compound; symmetry; case; functional; remark; segregation energy at the smaller site in the fault plane (negative = bound) [eV]; segregation energy at the lowest-energy site near the fault (negative = bound) [eV]
Ru; P6_3/mmc; substitutional Zr solute on the Ru site at a coherent (10-11) twin boundary; PBEsol on r2SCAN geometries; "not checked against measurements; the reference site may not be converged"; 0.292; -0.606